Calculated properties

PtTe2 (P-3m1), dilute Ir solute / r2SCAN+rVV10 (remark: it replaces Pt; with a chemical potential of -1.28 eV for the replaced atom) / heat of solution with respect to the pure elemental solute -1.25 eV
hexagonal Ti₅Ge₃ (#193), dilute P impurity / r2SCAN meta-GGA (remark: it replaces Ge; with a chemical potential of -1.94 eV for the replaced atom) / heat of solution with respect to the pure elemental solute -3.14 eV
AlNb₂C MAX phase, dilute Cu impurity / r2SCAN meta-GGA (remark: it replaces Al; with a chemical potential of -0.49 eV for the replaced atom) / heat of solution with respect to the pure elemental solute 0.92 eV
tetragonal Mn₁₂Tm (#119), dilute Si impurity / r2SCAN meta-GGA (remark: it replaces Mn; with a chemical potential of 0.0 eV for the replaced atom) / heat of solution with respect to the pure elemental solute -0.84 eV
ε-SnCu₃ (#59), dilute Si impurity / r2SCAN meta-GGA (remark: it replaces Sn; with a chemical potential of 0.0 eV for the replaced atom) / heat of solution with respect to the pure elemental solute -0.04 eV
Rh, dilute V impurity / r2SCAN meta-GGA (remark: it replaces Rh) / heat of solution with respect to the pure elemental solute -1.70 eV / enthalpy of solution at saturation 0.05 eV / misfit volume ΔV -1.0 Å³ per solute atom
C49 HfSi₂, dilute Rh impurity / r2SCAN meta-GGA (remark: it replaces Si; with a chemical potential of 0.0 eV for the replaced atom) / heat of solution with respect to the pure elemental solute -0.67 eV
monoclinic Ti₇Ga₂O₆ (#12), dilute Co impurity / r2SCAN meta-GGA (remark: it replaces Ga; with a chemical potential of -0.45 eV for the replaced atom) / heat of solution with respect to the pure elemental solute 0.40 eV
Au, dilute Ba impurity / r2SCAN meta-GGA (remark: it replaces Au) / heat of solution with respect to the pure elemental solute -0.22 eV / enthalpy of solution at saturation 2.79 eV / misfit volume ΔV 22.4 Å³ per solute atom / vacancy–solute binding energy at the most strongly binding neighbor site 0.99 eV
TaN (P-62m), dilute Zn solute / r2SCAN meta-GGA (remark: it replaces Ta; with a chemical potential of -1.69 eV for the replaced atom) / heat of solution with respect to the pure elemental solute 1.70 eV
Cu3Au-type PtNi₃, dilute Si impurity / r2SCAN meta-GGA (remark: it replaces Ni; with a chemical potential of -0.05 eV for the replaced atom) / heat of solution with respect to the pure elemental solute -1.42 eV
ε-HfH2 (I4/mmm), dilute Ir solute / r2SCAN meta-GGA (remark: it replaces Hf; with a chemical potential of -0.38 eV for the replaced atom) / heat of solution with respect to the pure elemental solute 2.43 eV
hexagonal La₁₀Si₈O₃ (#191), dilute Al impurity / r2SCAN meta-GGA (remark: it replaces Si; with a chemical potential of -1.13 eV for the replaced atom) / heat of solution with respect to the pure elemental solute -0.48 eV
NiPd3Si4 (P21/m), dilute P solute / r2SCAN meta-GGA (remark: it replaces Si; with a chemical potential of 0.0 eV for the replaced atom) / heat of solution with respect to the pure elemental solute 0.31 eV
trigonal V₂C (#164), dilute oxygen substituting for carbon / r2SCAN meta-GGA (remark: with a chemical potential of -1.68 eV for the replaced atom) / heat of solution with respect to the pure elemental solute -4.27 eV
Nb3GaC (Cmcm), dilute Se solute / r2SCAN meta-GGA (remark: it replaces Ga; with a chemical potential of -1.14 eV for the replaced atom) / heat of solution with respect to the pure elemental solute -1.31 eV